Within N12, Ti2InN MAX phase is found to have a density of electronic states g(E) within roughly 0.4 eV on either side of the Fermi level of 0.549 states/eV per atom. A substitutional nickel impurity at the palladium site (next to 2 Pd, 6 Ru and 4 Ta) in Ta2Ru3Pd3 [Pmmm, #47] (1 of 12 replaced) was studied in r2SCAN, where its density of electronic states g(E) within roughly 0.4 eV on either side of the Fermi level equals 0.686 states/eV per atom. ordered NbMoS2.5Se1.5 [P1, #1] was studied in r2SCAN+D3(BJ), where its density of electronic states g(E) within roughly 0.4 eV on either side of the Fermi level equals 0.534 states/eV per atom. A neutral missing manganese atom in MnO2 [Pnnm, #58] (simulation box of 24 atoms) was studied in HSE06, where its density of electronic states g(E) within roughly 0.4 eV on either side of the Fermi level equals 0.055 states/eV per atom, its spin polarization near the Fermi level equals -48.36 %, its total spin moment per cell equals 3 μ_B and its highest spin magnetic moment among all atomic sites equals 2.631 μ_B. A substitutional nitrogen impurity at the oxygen site (4-fold site) in Ni3O8 [R-3, #148] (1 of 24 replaced) was studied in PBEsol (remark: not the ground state), where its density of electronic states g(E) within roughly 0.4 eV on either side of the Fermi level equals 0.453 states/eV per atom, its spin polarization near the Fermi level equals 16.39 %, its total spin moment per cell equals 9.944 μ_B and its highest spin magnetic moment among all atomic sites equals 1.049 μ_B. TiPtSi2 [Pmn21, #31] was studied in HSE06, where its density of electronic states g(E) within roughly 0.4 eV on either side of the Fermi level equals 0.329 states/eV per atom. Within HSE06+D3(BJ), TaMoS4 [Pmma, #51] is found to have a density of electronic states g(E) within roughly 0.4 eV on either side of the Fermi level of 0.303 states/eV per atom, a Voigt–Reuss–Hill shear modulus of 45.32 GPa, a Young's modulus E in the Hill approximation of 111.8 GPa and a ν (Hill average) of 0.234. Within r2SCAN, a substitutional palladium impurity at the platinum site in L12-ordered CoPt3 (1 of 24 replaced) is found to have a density of electronic states g(E) within roughly 0.4 eV on either side of the Fermi level of 0.793 states/eV per atom, a spin polarization near the Fermi level of -18.52 %, a total spin moment per cell of 23.47 μ_B and a highest spin magnetic moment among all atomic sites of 2.278 μ_B. Within r2SCAN, a neutral Se vacancy in MnNiSe2 [P-3m1] (36-atom cell) is found to have a density of electronic states g(E) within roughly 0.4 eV on either side of the Fermi level of 0.537 states/eV per atom, a spin polarization near the Fermi level of -20.52 %, a total spin moment per cell of 57.41 μ_B and a highest spin magnetic moment among all atomic sites of 4.548 μ_B. MgNbFeNi [F-43m, #216] was studied in PBEsol, where its density of electronic states g(E) within roughly 0.4 eV on either side of the Fermi level equals 0.845 states/eV per atom. Within r2SCAN+rVV10, keithconnite (Pd20Te7) is found to have a density of electronic states g(E) within roughly 0.4 eV on either side of the Fermi level of 0.419 states/eV per atom. RhPt2Al4 [C2/m, #12] was studied in HSEsol, where its density of electronic states g(E) within roughly 0.4 eV on either side of the Fermi level equals 0.120 states/eV per atom. A substitutional lead impurity at the silicon site in full-Heusler MnFe2Si (1 of 8 replaced) was studied in LDA, where its density of electronic states g(E) within roughly 0.4 eV on either side of the Fermi level equals 0.947 states/eV per atom, its spin polarization near the Fermi level equals 66.51 %, its total spin moment per cell equals 23.98 μ_B and its highest spin magnetic moment among all atomic sites equals 2.603 μ_B. Within HSE06, a substitutional selenium impurity at the boron site in Pt2B [P63/mmc, #194] (1 of 8 replaced) is found to have a density of electronic states g(E) within roughly 0.4 eV on either side of the Fermi level of 0.317 states/eV per atom. Within r2SCAN+D3(BJ), Nb substituting for Ta in TaPtSe3Te [Cm] (25% Nb) is found to have a density of electronic states g(E) within roughly 0.4 eV on either side of the Fermi level of 0.462 states/eV per atom. Within PBEsol, In3AsSb2 [Cm, #8] is found to have a density of electronic states g(E) within roughly 0.4 eV on either side of the Fermi level of 0.374 states/eV per atom. Within r2SCAN, a neutral hydrogen interstitial in Nb5Pd2 [I4/mmm, #139] (simulation box of 35 atoms) is found to have a density of electronic states g(E) within roughly 0.4 eV on either side of the Fermi level of 0.832 states/eV per atom. A substitutional boron impurity at the carbon site (site 2 of 3) in Ti3VAl2C2 [P-3m1, #164] (with 25% boron) was studied in r2SCAN, where its density of electronic states g(E) within roughly 0.4 eV on either side of the Fermi level equals 0.431 states/eV per atom. A substitutional bismuth impurity at the tin site in HfPd9Sn2 [P4/mmm, #123] (1 of 4 replaced) was studied in HSE06, where its density of electronic states g(E) within roughly 0.4 eV on either side of the Fermi level equals 0.197 states/eV per atom. Sc6Te2Se [C2/m, #12] was studied in PBEsol, where its density of electronic states g(E) within roughly 0.4 eV on either side of the Fermi level equals 0.866 states/eV per atom. Mg3Zr [P4/mmm, #123] was studied in vdW-DF-C09, where its density of electronic states g(E) within roughly 0.4 eV on either side of the Fermi level equals 0.606 states/eV per atom. Within GFN1-xTB (tight binding), N substituting for C (site 2 of 7) in TaSi6C7 [R3m] (4.76% N) (remark: doubtful: the average over energy may be far from the value at the Fermi level itself, and can even change the other way) is found to have a density of electronic states g(E) within roughly 0.4 eV on either side of the Fermi level of 0.188 states/eV per atom. Ag2InNiF8 [P2/m, #10] was studied in r2SCAN+rVV10, where its density of electronic states g(E) within roughly 0.4 eV on either side of the Fermi level equals 0.409 states/eV per atom, its spin polarization near the Fermi level equals 46.62 % and its highest spin magnetic moment among all atomic sites equals 1.491 μ_B. Zr5AlPb2 [C2/c] was studied in HSE06, where its density of electronic states g(E) within roughly 0.4 eV on either side of the Fermi level equals 0.699 states/eV per atom.